First-principles data

initially bare α-quartz SiO2(0001), closed by siloxane bridges, after replacing 2.8 O per nm² by S, surface area of 1.44 nm² per cell; r2SCAN+rVV10 (remark: from a provisional projection); mean S-Si ICOHP (added S bonded to 2 Si) -7.14 eV; mean S-Si bond order ICOBI (added S bonded to 2 Si) 0.91